First-principles data

rev-vdW-DF2 gives the (CH3)3CNH2* → CH3C(CH2)(CH3)NH2* + H* step on the (0001) facet of Ru precovered with 0.6 p-cymene per nm² (1.59 nm² cell, cymene: p-cymene) a C–H distance in the transition state, breaking bond of 1.54 angstrom, a ν‡ (magnitude of the imaginary frequency, fixed slab) of 992 cm⁻¹, a net atomic Bader charges summed over the adsorbate in the transition state of -0.08 e and a zero-point energy correction to the forward activation energy of -0.16 eV.